formula, case, functional, remark, result
amorphous SiO2 with 4.1 OH per nm², "reaction O-[C3H9Si]* + Mo(MeCp)(CO)2(NO) → O-Mo(CO)2(NO)* + [C3H9Si]MeCp (Mo(MeCp)(CO)2(NO) = dicarbonyl(methylcyclopentadienyl)(nitrosyl)molybdenum) at a full inhibitor layer of (dimethylamino)trimethylsilane (bound by SiMe3(NMe2) + H* → SiC3H9* + C2H7N; 2.8 per nm²), less one molecule per cell,, 1.45 nm² cell", ωB97M-V//r²SCAN+rVV10, not checked against measurements; one patch of a glass that a learned potential made; the slab has a lower form, reaction energy (from the separated reactants to the adsorbed products) 2.34 eV; reaction energy (from the separated reactants to the separated products) 2.75 eV
Ru(0001) slab carrying a complete H adlayer in the fcc hollows, "tricarbonyl(2,3-dimethylbutadiene)ruthenium adsorbed, 1.01 nm² periodic slab model", transition-state theory on r²SCAN+rVV10, not checked against measurements; another reaction may be faster, Arrhenius activation energy of molecular desorption (250 °C) 0.59 eV; log10 of the prefactor of molecular desorption in s⁻¹ (250 °C) 17.4; log10 of the rate constant of molecular desorption in s⁻¹ (150 °C) 10.4; log10 of the rate constant of molecular desorption in s⁻¹ (250 °C) 11.7; log10 of the rate constant of molecular desorption in s⁻¹ (350 °C) 12.6
a-HfO2 with 6.7 F/nm², "reaction F* + Hf(NMe2)4 → NMe2* + HfF(NMe2)3 (Hf(NMe2)4 = tetrakis(dimethylamido)hafnium), 1.19 nm² periodic slab model", r²SCAN+rVV10, not checked against measurements; one patch of a glass that a learned potential made; the slab has a lower form, reaction energy (from the separated reactants to the adsorbed products) -2.52 eV; reaction energy (from the separated reactants to the separated products) -0.24 eV; desorption energy of the gaseous product 2.27 eV
clean TiN (100) facet, "reaction [C6H6O3P]* + Ru(tmm)(CO)3 → [C6H6O3P]Ru(tmm)(CO)2* + CO (Ru(tmm)(CO)3 = tricarbonyl(trimethylenemethane)ruthenium) at a full inhibitor layer of phenylphosphonic acid (bound by PhPO3H2 → PC6H6O3* + ½ H2; 4.5 per nm²), less one molecule per cell,, 1.78 nm² periodic slab model", rev-vdW-DF2//r²SCAN+rVV10, not checked against measurements, reaction energy (from the separated reactants to the adsorbed products) 2.36 eV; reaction energy (from the separated reactants to the separated products) 2.37 eV
"(NH2 + H)/Si(100)-(2×1) (1 NH2 and 1 H per dimer, all NH2 on the same side of the row)", "reaction N-H* + HfCl4 → N-HfCl3* + HCl, 1.18 nm² periodic slab model", r²SCAN+rVV10, not checked against measurements; the adsorbed by-product has given its proton to another atom, reaction energy (from the separated reactants to the adsorbed products) -0.65 eV; desorption energy of the gaseous product 1.13 eV
"Cu (111), bare", "reaction Si(OH)(OtBu)3 → Si(OtBu)3* + OH* (Si(OH)(OtBu)3 = tris(tert-butoxy)(hydroxy)silane), 1.48 nm² surface unit cell, gas-phase pressure of 10 Pa", transition-state theory on optB88-vdW//r²SCAN+rVV10, "r2SCAN+rVV10 missed its lab check on sticking probabilities; the product can fall back, so it assumes a further step that takes 1 s; with estimated vibrations", "log10 of the net rate per site in s⁻¹, ignoring competing reactions (150 °C) -14.5; log10 of the net rate per site in s⁻¹, ignoring competing reactions (250 °C) -14.6; log10 of the net rate per site in s⁻¹, ignoring competing reactions (350 °C) -14.8; log10 of the net rate per site in s⁻¹, ignoring competing reactions (450 °C) -14.9"
"W (110), bare", "AlCl3 adsorbed on a full inhibitor layer of aniline (bound by aniline → C6H6N* + ½ H2; 2.7 per nm²), less one molecule per cell,, 1.48 nm² periodic slab model", r²SCAN+rVV10, -, shortest distance from the molecule's Cl to the surface's W 2.66 Å; shortest distance from the molecule's Al to the surface's W 2.60 Å; height of the precursor's Al above the undisturbed layer's top heavy atom -0.2 Å; net Bader charge of the adsorbed molecule -0.40 e